crystal; system; theory; result
first transition state in the aqueous cleavage of the Si-Ge bond of Si(OH)2-Ge on an edge of a ten-atom cage cut from silicon and capped with H, as on a (100) face, with Si elsewhere (a cluster model of SiGe) by HF2⁻; "3 further explicit waters, etchant at 1 mol/L, associative path; at this point: Si-F forms"; ωB97M-V/SMD//B3LYP-D4; "Si-Ge Wiberg bond order (bond to the leaving group) 0.80; intrinsic atomic orbital charge on the central Si 1.23 e; intrinsic atomic orbital charge on the leaving Ge -0.20 e; Si-F Wiberg bond order (forming bond) 0.20"
first transition state in the aqueous oxidation of the Si-Ge bond of Si(OH)F2-GeH3 (a cluster model of SiGe) by peracetic acid; "3 further explicit waters, etchant at 1 mol/L, multistep oxidation; at this point: Si-O forms and H transfer"; ωB97M-V/SMD//B3LYP-D4; "Si-Ge Wiberg bond order (bond to the leaving group) 0.90; intrinsic atomic orbital charge on the central Si 1.61 e; intrinsic atomic orbital charge on the leaving Ge 0.16 e; Si-O Wiberg bond order (forming bond) 0.25"
solvated intermediate in oxidation of the Si-Ge bond of cluster SiH2(GeH3)-GeH3 (SiGe model) by HO2⁻ in aqueous solution; "1 further explicit water, etchant at 1 mol/L, multistep oxidation; at this point: adduct"; ωB97M-V/SMD//B3LYP-D4; "Si-Ge Wiberg bond order (bond to the leaving group) 0.91; intrinsic atomic orbital charge on the central Si 0.59 e; intrinsic atomic orbital charge on the leaving Ge 0.15 e; Si-O Wiberg bond order (new bond) 0.40"